1. single Co atom adsorbed at the B step edge (triangular microfacet) of Au(111): r2SCAN+rVV10 (remark: this method missed its lab check on barriers) upper-terrace diffusion barrier (hopping) 0.101 eV, E_a for hopping along the step foot 0.343 eV, step-descent barrier by hopping, from the upper step edge 0.460 eV, ES barrier for descent by hopping, E_saddle(step) − E_saddle(terrace) 0.312 eV, step-down diffusion barrier via atomic exchange, relative to the upper-edge site 0.076 eV, ΔE_ES for the exchange mechanism, E_TS(descent) − E_TS(terrace) -0.071 eV
2. a single Rh adatom at an A step (with a square microfacet) of Ag(111): RPBE (remark: the same calculation in r2SCAN+rVV10 missed its lab check on barriers; the adatom is metastable, as it's lower once it enters or rearranges the surface) upper-terrace diffusion barrier (hopping) 0.098 eV, E_a for hopping along the step foot 0.513 eV, step-descent barrier by hopping, from the upper step edge 0.699 eV, ES barrier for descent by hopping, E_saddle(step) − E_saddle(terrace) 0.532 eV, step-down diffusion barrier via atomic exchange, relative to the upper-edge site 0.080 eV, ΔE_ES for the exchange mechanism, E_TS(descent) − E_TS(terrace) -0.087 eV
3. Mg adatom at a close-packed W(110) step: r2SCAN+rVV10 (remark: this method missed its lab check on barriers; the slab's magnetism may be an artefact) upper-terrace diffusion barrier (hopping) 0.254 eV, E_a for hopping along the step foot 0.276 eV, step-descent barrier by hopping, from the upper step edge 0.602 eV, ES barrier for descent by hopping, E_saddle(step) − E_saddle(terrace) 0.437 eV
4. single Ta atom adsorbed at the B step edge (triangular microfacet) of Al(111): r2SCAN+rVV10 (remark: this method missed its lab check on barriers; the adatom is metastable, as it's lower once it enters or rearranges the surface; it may sink or react before it hops) upper-terrace diffusion barrier (hopping) 0.187 eV
5. one Hf adatom at the A step of Co(0001), the step with a square microfacet: RPBE (remark: the same calculation in r2SCAN+rVV10 missed its lab check on barriers) upper-terrace diffusion barrier (hopping) 0.167 eV, E_a for hopping along the step foot 0.217 eV, step-descent barrier by hopping, from the upper step edge 0.779 eV, ES barrier for descent by hopping, E_saddle(step) − E_saddle(terrace) 0.999 eV, step-down diffusion barrier via atomic exchange, relative to the upper-edge site 0.277 eV, ΔE_ES for the exchange mechanism, E_TS(descent) − E_TS(terrace) 0.497 eV
6. single Fe atom adsorbed at the B step edge (triangular microfacet) of Ru(0001): r2SCAN+rVV10 (remark: this method missed its lab check on barriers; the program warned about an electronic state; the slab's magnetism may be an artefact) upper-terrace diffusion barrier (hopping) 0.244 eV, E_a for hopping along the step foot 0.571 eV, step-descent barrier by hopping, from the upper step edge 0.792 eV, ES barrier for descent by hopping, E_saddle(step) − E_saddle(terrace) 0.702 eV, step-down diffusion barrier via atomic exchange, relative to the upper-edge site 0.785 eV, ΔE_ES for the exchange mechanism, E_TS(descent) − E_TS(terrace) 0.695 eV
7. one Bi adatom at the A step of Rh(111), the step with a square microfacet: RPBE (remark: the same calculation in r2SCAN+rVV10 missed its lab check on barriers) upper-terrace diffusion barrier (hopping) 0.167 eV, E_a for hopping along the step foot 0.398 eV, step-descent barrier by hopping, from the upper step edge 0.450 eV, ES barrier for descent by hopping, E_saddle(step) − E_saddle(terrace) 0.373 eV, step-down diffusion barrier via atomic exchange, relative to the upper-edge site 0.702 eV, ΔE_ES for the exchange mechanism, E_TS(descent) − E_TS(terrace) 0.626 eV
8. single In atom adsorbed at the B step edge (triangular microfacet) of Pt(111): RPBE (remark: the same calculation in r2SCAN+rVV10 missed its lab check on barriers; the program warned about an electronic state) upper-terrace diffusion barrier (hopping) 0.087 eV, step-descent barrier by hopping, from the upper step edge 0.178 eV, ES barrier for descent by hopping, E_saddle(step) − E_saddle(terrace) 0.156 eV, step-down diffusion barrier via atomic exchange, relative to the upper-edge site 0.822 eV, ΔE_ES for the exchange mechanism, E_TS(descent) − E_TS(terrace) 0.799 eV
9. a single Sb adatom at an A step (with a square microfacet) of Os(0001): r2SCAN+rVV10 (remark: this method missed its lab check on barriers) upper-terrace diffusion barrier (hopping) 0.252 eV, E_a for hopping along the step foot 0.735 eV, step-descent barrier by hopping, from the upper step edge 0.192 eV, ES barrier for descent by hopping, E_saddle(step) − E_saddle(terrace) -0.114 eV
10. single Al atom adsorbed at the B step edge (triangular microfacet) of Mg(0001): RPBE (remark: the same calculation in r2SCAN+rVV10 missed its lab check on barriers; the adatom is metastable, as it's lower once it enters or rearranges the surface) upper-terrace diffusion barrier (hopping) 0.011 eV, E_a for hopping along the step foot 0.239 eV, step-descent barrier by hopping, from the upper step edge 0.306 eV, ES barrier for descent by hopping, E_saddle(step) − E_saddle(terrace) 0.295 eV, step-down diffusion barrier via atomic exchange, relative to the upper-edge site 0.004 eV, ΔE_ES for the exchange mechanism, E_TS(descent) − E_TS(terrace) -0.006 eV
11. one Mn adatom at the A step of Pd(111), the step with a square microfacet: r2SCAN+rVV10 (remark: this method missed its lab check on barriers; the slab's magnetism may be an artefact) upper-terrace diffusion barrier (hopping) 0.103 eV, E_a for hopping along the step foot 0.378 eV, step-descent barrier by hopping, from the upper step edge 0.575 eV, ES barrier for descent by hopping, E_saddle(step) − E_saddle(terrace) 0.636 eV, step-down diffusion barrier via atomic exchange, relative to the upper-edge site 0.309 eV, ΔE_ES for the exchange mechanism, E_TS(descent) − E_TS(terrace) 0.370 eV
12. a single Au adatom at a close-packed step of V(110): GGA-PBEsol (remark: the same calculation in r2SCAN+rVV10 missed its lab check on barriers) upper-terrace diffusion barrier (hopping) 0.320 eV, E_a for hopping along the step foot 0.320 eV, ES barrier for descent by hopping, E_saddle(step) − E_saddle(terrace) 0.465 eV, ΔE_ES for the exchange mechanism, E_TS(descent) − E_TS(terrace) 0.259 eV
13. single Mn atom adsorbed at the B step edge (triangular microfacet) of Hf(0001): GGA-PBEsol (remark: the same calculation in r2SCAN+rVV10 missed its lab check on barriers; functionals disagree on its spin) upper-terrace diffusion barrier (hopping) 0.062 eV, E_a for hopping along the step foot 0.047 eV, step-descent barrier by hopping, from the upper step edge 1.012 eV, ES barrier for descent by hopping, E_saddle(step) − E_saddle(terrace) 0.991 eV, step-down diffusion barrier via atomic exchange, relative to the upper-edge site 0.316 eV, ΔE_ES for the exchange mechanism, E_TS(descent) − E_TS(terrace) 0.294 eV